Simulation summary

Crystal, Case, Functional, Remark, Result
Ni(CH3)Cl adsorbed on Al-terminated Ni2Al3(10-11), -, rev-vdW-DF2, this method missed its lab check, "formation energy (reference phases: Ni(s), CH4(g), HCl(g), H2(g)) -2.08 eV"
SiH2CH3 adsorbed on Si-terminated Mo3Si(110) precovered with 7.4 Br per nm², 1.35 nm² cell, rev-vdW-DF2, this method missed its lab check on clean surfaces, "formation energy E_f with respect to gaseous CH4, SiH4 and H2 0.45 eV; adsorption energy difference from the bare surface (positive if weaker) 1.52 eV"
atomic C adsorbed on Si-terminated TaSi2(10-12) precovered with 15.7 Si per nm², 1.53 nm² cell, rev-vdW-DF2, this method missed its lab check on clean surfaces; the surface itself rearranges; the layer rearranges into a lower form than its reference; an adsorbed state may be short-lived; the layer has a lower arrangement that the search missed; the layer is metastable, ΔE_form (ref. CH4(g) and H2(g)) 1.95 eV
interstitial H near the a-HfO2/a-SiO2 interface, "on the a-HfO2 side, 4.0 Å from interface 1, bonds: 1 O at charge +2, 3 Hf at charge -1, Fermi level at the valence band maximum of a-HfO2, chemical potential from H2 molecules", DFT (r2SCAN), one site in one model; its depth differs with its charge; not checked against measurements, formation energy for a defect charge of -1 3.89 eV
O interstitial at the SiO2/Si0.75Ge0.25(001) interface (Si0.75Ge0.25 strained to Si), "1.8 Å into the Si0.75Ge0.25 from interface 1, bonded to 2 Si at charge 0, bonded to 2 Si at charge -2, Fermi level at the VBM of Si0.75Ge0.25, against O2 molecules", hybrid DFT (HSE06), one site in one model; its depth differs with its charge; not checked against measurements, formation energy for a defect charge of -2 1.07 eV
interstitial H near the interface of SiO2 on GaN(1-100), "1.9 Å into the amorphous SiO2 from interface 2, bonded to 1 O at charge +1, bonded to 1 Si at charge -1, Fermi level at the VBM of GaN, against H2 molecules", DFT (r2SCAN), one site in one model; not checked against measurements, formation energy for a defect charge of +1 -1.83 eV
V_O near the GeO2/Ge(001) interface, "1.9 Å into a-GeO2 from interface 1, 2 Ge neighbors, EF = E_VBM(Ge), O2 molecule reference", DFT (r2SCAN), one site in one model; not checked against measurements, formation energy for a defect charge of 0 2.92 eV
N on O's site near the interface of amorphous Al2O3 on amorphous In3GaZn2O8, "0.1 Å into the amorphous In3GaZn2O8 from interface 1, at a site bonded to 1 Al + 1 Ga + 1 In, Fermi level at the VBM of amorphous In3GaZn2O8, against N2 molecules and O2 molecules", HISS, one site in one model; includes a wider rearrangement of the stack; its depth differs with its charge; not checked against measurements, formation energy for a defect charge of +2 -0.07 eV
oxygen at an interstitial site near the junction of orthorhombic-phase Hf0.5Zr0.5O2(100) and amorphous SiO2, "3.0 Å into the orthorhombic Hf0.5Zr0.5O2 from interface 2, bonded to 1 Hf + 2 Zr at charge +1, bonded to 1 Hf + 2 Zr at charge -2, Fermi level at the VBM of orthorhombic Hf0.5Zr0.5O2, against O2 molecules", HISS, one site in one model; the defect moves or rebonds away from this site; not checked against measurements, formation energy for a defect charge of 0 1.24 eV
self-trapped holes (a peroxide at charge +2) in amorphous Ga-Zn oxide (Ga:Zn = 1:5), "on atoms within a few Å of an O site at the valence band maximum, originally bonded to Ga at 1.89 Å, Zn at 2.02 Å, Zn at 2.08 Å and Zn at 2.16 Å, Fermi level at the CBM, relative to the perfect film", DFT (r2SCAN), "a learned potential made the glass; not checked against measurements, and a related check on crystals missed; one site in one model", energy of formation for charge state +2 2.54 eV
Ir(100) with adsorbed CHCCCHCCHO, -, RPBE//rev-vdW-DF2, the same calculation in rev-vdW-DF2 missed its lab check, "formation energy E_f with respect to gaseous CH4, H2O and H2 8.33 eV"
interstitial Cu near the a-Al2O3/a-InGaZnO4 interface, "1.2 Å into the amorphous InGaZnO4 from interface 1, bonded to 4 O at charge +3, bonded to 3 O at charge +1, Fermi level at the VBM of amorphous InGaZnO4, against fcc Cu", hybrid DFT (HSE06), one site in one model; not converged with the cell's size; a hybrid's energy for a metal is a doubtful reference; not checked against measurements, formation energy for a defect charge of +3 -3.82 eV